Simulation summary

ZrPbS3 in Pnma was studied in r2SCAN meta-GGA, where its shear modulus G equals 19 GPa and its elastic modulus (E) equals 48 GPa.
B4CN4 in P3m1 was studied in r2SCAN+rVV10, where its shear modulus G equals 415 GPa and its elastic modulus (E) equals 923 GPa.